wurtzite LiCl was studied in LDA, where its theoretical E$_g$ (direct) equals 5.757 eV. Experimentally, LiCl (NaCl structure, Fm-3m) has a band gap of 9.4 eV.
GaFeO3 (space group R32) (-1.2% biaxial strain in the (11-20) plane) was studied in PBE (remark: not the ground state), where its ε$_⊥$ (normal to the (11$\bar{2}$0) plane) equals 1.061 %.
WMoN2 (space group P3m1) was studied in PBEsol, where its density of states within about 0.2 eV of the Fermi energy equals 0.644 states/eV per atom.
NbTi$_3$Si$_2$Ge$_2$ (space group Pmmm) was studied in PET-OMat-S (machine-learned potential), where its cell volume per atom equals 15.8 A^3/atom.